Calculated properties

GGA-PBEsol gives the (11-20) facet of trigonal TiSiC<sub>2</sub> [P3m1] (6.5 Å film) an electron affinity of 3.49 eV.